Calculated properties

C–Cs pair (neutral atoms, isolated), lowest electronic state found, relative to the separate atoms
functional: scalar-relativistic LDA
remark: not checked against measurements
interatomic potential energy U(r) at r = 0.45 Å: 937.7 eV
interatomic potential energy U(r) at r = 0.5 Å: 699.1 eV
interatomic potential energy U(r) at r = 0.6 Å: 402.3 eV
interatomic potential energy U(r) at r = 0.7 Å: 245.1 eV
interatomic potential energy U(r) at r = 0.8 Å: 157.1 eV
interatomic potential energy U(r) at r = 0.9 Å: 103.2 eV

Mn–Rh pair (neutral atoms, isolated), lowest electronic state found, relative to the separate atoms
functional: scalar-relativistic CCSD(T)
remark: not checked against measurements
interatomic potential energy U(r) at r = 0.7 Å: 541.0 eV
interatomic potential energy U(r) at r = 0.8 Å: 305.3 eV
interatomic potential energy U(r) at r = 0.9 Å: 179.2 eV
interatomic potential energy U(r) at r = 1 Å: 107.6 eV
interatomic potential energy U(r) at r = 1.1 Å: 64.41 eV
interatomic potential energy U(r) at r = 1.2 Å: 38.12 eV